- a-SiO2 with an OH site density of 4.1 sites/nm², reaction O-H* + Hf(NMe2)4 → O-Hf(NMe2)3* + HNMe2 (Hf(NMe2)4 = tetrakis(dimethylamido)hafnium) at a full inhibitor layer of tris(dimethylamino)(methyl)silane (bound by SiMe(NMe2)3 + H* → SiC5H15N2* + C2H7N; 1.4 per nm²), 1.45 nm² of surface per supercell: r²SCAN+rVV10 (remark: not checked against measurements; one patch of a glass that a learned potential made; the slab has a lower form) transition-state level, with the zero of energy at the separated reactants -0.46 eV, activation barrier relative to the adsorbed state 0.49 eV, reaction energy to the adsorbed products, relative to the separated reactants -1.21 eV, reaction energy between isolated reactants and isolated products -0.84 eV